First-principles data

As2Ga2S3Te3 (R3m), +1% biaxial strain in the (0001) plane by LDA (remark: doubtful: the average over energy may be far from the value at the Fermi level itself, and can even change the other way) -> DOS near EF (about ±0.2 eV) 0.134 states/eV per atom
monoclinic SnY4AsS2 (P2/m, No. 10) by WC -> DOS near EF (about ±0.2 eV) 0.355 states/eV per atom